Computed values

1. hydrogen-passivated (2×1) reconstruction of the silicon (001) surface, outside the reaction site, reaction BH2* + H* → BH* + H2(g) (elimination from an adsorbed fragment; the group's H leaves with the other site's H) at the two atoms of one dimer (Si-BH2 and Si-H), surface supercell of 2.36 nm²: RPBE//r²SCAN+rVV10 (remark: not checked against measurements; the path's product lies well above the lowest) overall reaction energy, products separated 1.89 eV, energy of reaction to the adsorbed products (desorption not included) 1.91 eV, E_des of the gaseous product -0.02 eV
2. CHCHO* dissociation into HCO* and CH* on Ru(10-15): r²SCAN+rVV10//rev-vdW-DF2 (remark: not checked against measurements) ΔrE for separately adsorbed species -0.54 eV
3. HfO2 (amorphous), reaction Hf-O + HBr → Hf-Br + H-O of one molecule with one Hf-O bond, min. found across such bonds: r²SCAN+rVV10 (remark: this method missed its lab check on reaction energies; a learned potential made the glass; the search is unsure in glasses with a metal) energy of the product minus that of the free molecule plus the empty glass -0.26 eV
4. H atom transfer from adsorbed CH3OH to the Si-terminated TaSi2(10-12) surface, leaving CH2OH*: RPBE//rev-vdW-DF2 (remark: not checked against measurements) ΔrE for separately adsorbed species -0.01 eV